{"formula": "intermetallic CuPd5Cd2", "sg": "I4/mmm, no. 139", "xc": "MVS", "DOS within ~0.2 eV of EF [states/eV per atom]": 0.518}
{"formula": "In4N2AsSb", "sg": "P-4m2", "case": "+0.5% uniaxial strain along [100]", "xc": "optB88-vdW", "DOS within ~0.2 eV of EF [states/eV per atom]": 0.251}
{"formula": "intermetallic CrFe5Al2", "sg": "I4/mmm, no. 139", "case": "-1.2% uniaxial deformation along [001]", "xc": "DFT-LDA", "cell volume per atom [Å^3/atom]": 11}
{"formula": "C10H10I4N2Zn", "sg": "P21/c", "xc": "PBEsol+D3", "theoretical E_gap [eV]": 1.0}